Calculated properties

| Formula | Symmetry | System | Functional | Remark | Result | measured |
|---|---|---|---|---|---|---|
| AlGa2N2As | Pm, No. 6 | neutral nitrogen vacancy (site 1 of 4), 24-atom supercell, referenced to the pure elements | DFT-PBEsol | - | formation energy E_f 1.95 eV | - |
| Ti | P6/mmm | (10-11) surface, 6.8 Å film | SevenNet-l3i5 (machine-learned potential) | doubtful | surface energy 1.04 J m-2 | Ti (phase not stated): mean surface energy = 1.69 J/m² (at melting point) |
| UBaSi2O8 | Cmcm, No. 63 | neutral silicon self-interstitial, 24-atom simulation cell | DFT-PBEsol | doubtful: the moment doesn't fit the electron count, so bands are partly filled on this k-mesh | total magnetic moment per cell 1.5 μB; maximum site-projected spin moment 0.534 μB | - |
| (001) Mo6Nb5Ta surface | Immm, No. 71 | 20.3 Å thick | DFT-r2SCAN | - | surface energy 2.74 J m-2 | - |
| (010) B4PAs2Sb surface | Cm, No. 8 | 3.4 Å thick | DFT-PBEsol | - | surface energy 1.17 J m-2 | - |
| AgBrCl | - | 2D slab | DFT-PBEsol | - | average DOS within approximately ±0.4 eV of the Fermi level 0.749 states/eV per atom | - |
| (11-20) PbPdF6 surface | R-3m, No. 166 | 11.0 Å thick | DFT-r2SCAN | - | electron affinity (EA) 7.21 eV | - |
| Sc5GeS5 | C2/m, No. 12 | - | HSE12s | - | calculated electronic band gap 0.00 eV | - |
| AgTa2F12 | P-1, No. 2 | 2D slab, 2-layer | HSE12s | - | calculated electronic band gap 0.00 eV | - |
| (110) RuCr8 surface | I4/mmm, No. 139 | 6.0 Å thick | MACE-MPA-0 (machine-learned potential) | - | surface energy 3.03 J m-2 | - |
| Ga5NiSc | P4/mmm, No. 123 | neutral gallium on the nickel site, 28-atom supercell, referenced to the pure elements | DFT-r2SCAN | - | formation energy E_f 2.58 eV | - |
| GaCu2Au6 | C2/m, No. 12 | neutral gold on the copper site, 36-atom simulation cell | DFT-HSE06 | - | average DOS within approximately ±0.4 eV of the Fermi level 0.234 states/eV per atom | - |
| In4Ag2PdLa | R-3m, No. 166 | - | AM05 | - | average DOS within approximately ±0.2 eV of the Fermi level 0.433 states/eV per atom | - |
| D019 GaFe3 | - | mercury-for-gallium substitution, sublattice concentration 1/6 | DFT-PBEsol | - | a-axis lattice constant 5.142 Å; c lattice constant 4.141 Å; mean distance between the dopant and its 12 nearest neighbours 2.632 Å; ΔV/V (per-atom volumes) 2.695 % | - |
| (001) ZrZn2F8 surface | C2/m, No. 12 | 8.5 Å thick | DFT-r2SCAN | - | calculated min. direct gap 5.535 eV | - |
| (110) ordered InAs0.5Sb0.5 surface | I-42d, No. 122 | 6.7 Å thick | DFT-PBEsol | - | E_vac − E_VBM 4.74 eV | - |
| Pt3Nb2S8Se2 | P-3m1, No. 164 | - | HSE06+D3(BJ) | - | average DOS within approximately ±0.4 eV of the Fermi level 0.245 states/eV per atom | - |
| 1T-ZrTe2 | P-3m1 | Pt substituting for Zr, 1 in 9 | optB86b-vdW | doubtful: it includes the strain energy of another functional's geometry | substitution energy E_sub 2.65 eV | - |
| Hg3Au2Y2 | C2/m, No. 12 | - | PET-MAD-S 1.6 (machine-learned potential) | - | G_Hill 17.21 GPa; aggregate Young's modulus Y (VRH) 47.74 GPa; maximum zone-centre vibrational frequency of the computational cell 143.3 1/cm; Poisson's ratio (Hill) 0.387; longitudinal wave speed c_L in a polycrystal 2.768 km s⁻¹; aggregate shear-wave velocity V_S 1.188 km s⁻¹ | - |
| CoY7I12 | R-3, No. 148 | lutetium-for-yttrium substitution (6-fold site), 7.14% Lu substitution | DFT-HSE06 | - | calculated largest E_g near the Fermi energy 0.853 eV; calculated gap between the highest occupied and lowest unoccupied levels 0.853 eV | - |
| ZrSnSe4 | - | sheet | DFT-HSE06 | - | E_vac − E_VBM 6.43 eV | - |
| ordered Ga0.5Al0.5Se0.5S0.5 | P-3m1, No. 164 | 2D slab, 2-layer | r2SCAN+D3(BJ) | - | cleavage energy E_cl 0.27 J m-2 | - |
| GaCuSrSi2 | I-4m2, No. 119 | neutral carbon at an interstitial site, 25-atom supercell, referenced to the pure elements | AM05 | doubtful: it includes the strain energy of another functional's geometry | formation energy E_f 2.20 eV | - |
| (311) CuPd3 surface | Pm-3m, No. 221 | 11.5 Å thick | DFT-r2SCAN | - | surface energy 1.80 J m-2 | - |